Calculated properties

Calculations on substitutional Fe on the Si site in 4H-SiC (4H polytype, hexagonal (h) Si site, neutral, 1e20 defects/cm³) with PBEsol (partly with r²SCAN force constants) + T-matrix and Boltzmann transport (remark: the same calculation in r2SCAN missed its lab check; from a small supercell, whose images affect the defect strongly) yield an in-plane (⊥ c) lattice thermal conductivity at 300 K of 245 W/(m·K) and a c-axis lattice thermal conductivity κL at 300 K of 220 W/(m·K).